Computed values

According to GGA-PBE, In3AsSb2 (space group Imm2) (uniaxially strained by -1.5% along [100]) (remark: without LO-TO splitting) has a highest Γ-point phonon frequency of 198 1/cm.
At the GGA-PBE level, MgZn2O3 (space group I-4m2) (-0.5% biaxial strain in the (100) plane) shows a mean atomic volume of 12 Å3/atom.
At the GGA-PBE level, YZr2Co13C2 (space group P6/mmm) shows a unit-cell parameter a of 4.871 Å and a lattice constant c of 10.59 Å.
At the PET-OMat-S (machine-learned potential) level, rock-salt vanadium(IV) carbide shows a bulk modulus K of 274 GPa.
At the SCAN level, SnPbZrTiO6 (space group Imm2) (under biaxial strain of +2.4% in the (001) plane, other dimensions fixed) shows a computed minimum direct band gap of 2.371 eV.
According to EAM (force field), hcp cobalt metal (space group P63/mmc) (under biaxial strain of +3.6% in the (0001) plane, other dimensions fixed) has a strain-induced change in total energy of 36.41 meV atom⁻¹ and an average of the two in-plane principal stresses (tension taken as positive) of 13.20 GPa.
According to PBE+D3(BJ), VPtSe4 (space group C2/m) (under biaxial strain of -1.2% in the (100) plane) has a unit-cell parameter a of 12.49 Å, a lattice constant b of 3.513 Å, a lattice constant c of 6.221 Å, a theoretical density of 7.862 g/cm³, a ⟨dNN⟩ of 2.501 Å and a minimum distance from Pt to its nearest neighbors of 2.514 Å.
According to r²SCAN, CoNiCu2 (space group Cmmm) has an electronic DOS in a window of about ±0.2 eV centered on the Fermi energy of 0.793 states/eV per atom, a ⟨vF⟩ of 3.378 10⁵ m/s, a spin polarization near the Fermi level of -61.15 % and a maximum spin magnetic moment on a single atom of 1.957 Bohr magnetons.
At the GGA-PBE level, SnSiO4 (space group P63) (-3% biaxial strain in the (0001) plane, other dimensions held) shows a computed bandgap of 3.0 eV.
According to r²SCAN+D3(BJ), AuBiH4 (space group Cmmm) has a mean atomic volume of 13 Å3/atom.
According to GGA-PBE, Rb2PbSnBr6 (space group P4/mmm) (on the lattice of Rb2PbSnI6) has a ⟨dNN⟩ of 3.371 Å and a mean bond length between the Br site and its 2 nearest neighbours of 3.168 Å.
At the HSE06@PBE level, SnO2 (space group P42/nmc) shows a computed bandgap of 2.4 eV. In the lab, SnO2 (tetragonal, P42/mnm) shows a band gap of 3.6 eV.